{"compound": "baddeleyite-type hafnium(IV) oxide", "system": "Ba–Ti defect pair (Ba(Hf)–Ti(Hf)), charge -3, spin 1/2, about C1 symmetry, nucleus: Hf with 7 O at 2.01 to 2.26 Å, 3.84 Å from the atom with the most spin", "method": "r²SCAN on HSE06 geometries", "remark": "hardly checked against measurements for such a metal; the isotropic part lacks core polarization", "¹⁷⁷Hf Fermi contact hyperfine interaction [MHz]": 10.2, "¹⁷⁷Hf anisotropic hyperfine parameter b (A∥ = a + 2b) [MHz]": 0.38}